1. TaNbCo8Al2 [P3m1], neutral Al vacancy (next to 3 Al, 12 Co and 1 Ta), 36-atom cell, from the pure elements: DFT (r2SCAN) energy of formation 2.68 eV
2. MgCd4S5 [R3m]: DFT (r2SCAN) average electron effective mass 0.18 m_0
3. YAuSi [P-6m2], neutral Au vacancy, 36-atom cell, from the pure elements: DFT (r2SCAN) energy of formation 2.33 eV
4. Cd6 S1 Se6 Sn2 Te1 [Amm2, orthorhombic]: DFT (r2SCAN) formation enthalpy -0.55 eV/atom
5. HfMoAs [P-62m], (10-10) surface, 18.3 Å film: hybrid DFT (HSE06) (remark: doubtful: it includes the strain energy of another functional's geometry) surface energy 2.21 J/m2
6. Bi1 Ga1 Sr1 [Pnma, orthorhombic], (100) face, film 12.5 angstroms in thickness: rev-vdW-DF2 (remark: doubtful: it includes the strain energy of another functional's geometry) surface energy 0.70 J/m2
7. ordered Sn0.25Si0.25Ge0.5 [P-4m2, tetragonal], point defect Ge_Si⁰, 32 atoms per supercell, pure elements as reference: DFT-PBEsol energy of formation -0.09 eV
8. C3 Si1 Ti1 W1 [P3m1, trigonal], point defect N_C (next to 1 Ti and 3 W), sublattice concentration 1/12: optB86b-vdW density of states within about 0.4 eV of the Fermi energy 0.336 states/eV per atom